Simulation summary

DFT (r2SCAN) predicts that ordered B-for-Ga substitution (1 per 8 Ga sites) in gallium(III) arsenide (GaAs) (space group F-43m) (neutral Ga7BAs8 cell of symmetry F-43m) (remark: good to about 1 Å³) has a volume change per B atom (from the pure host) of -19.6 Å³.